DFT results

- H-covered Si(001)-2×1, strained by +3.0% in its plane, neutral Pb atom on Si's site, 2.51 nm² cell: RPBE//r²SCAN+rVV10 (remark: r2SCAN+rVV10 missed its lab check) segregation energy from the ninth atomic layer to the top atomic layer (negative if favourable) -0.06 eV, segregation energy from the ninth atomic layer to the second atomic layer (negative if favourable) -0.27 eV, segregation energy from the ninth atomic layer to the third atomic layer (between the dimer rows) (negative if favourable) -0.39 eV, segregation energy from the ninth atomic layer to the third atomic layer (under a dimer row) (negative if favourable) 0.16 eV, segregation energy from the ninth atomic layer to the fourth atomic layer (between the dimer rows) (negative if favourable) -0.26 eV, segregation energy from the ninth atomic layer to the fourth atomic layer (under a dimer row) (negative if favourable) 0.21 eV
- H:3C-SiC(001) (2×1 reconstruction), neutral Ga atom on Si's site, 1.52 nm² cell: HSE06-D3(BJ)//r²SCAN+rVV10 (remark: r2SCAN+rVV10 missed its lab check; a carrier lies partly on the slab's underside; its electronic state is in doubt) segregation energy from the ninth atomic layer to the top atomic layer (negative if favourable) -1.01 eV, segregation energy from the ninth atomic layer to the third atomic layer (between the dimer rows) (negative if favourable) 0.13 eV, segregation energy from the ninth atomic layer to the third atomic layer (under a dimer row) (negative if favourable) -0.10 eV, segregation energy from the ninth atomic layer to the top atomic layer, with that site's H gone to the gas as ½ H2 (negative if favourable) -1.21 eV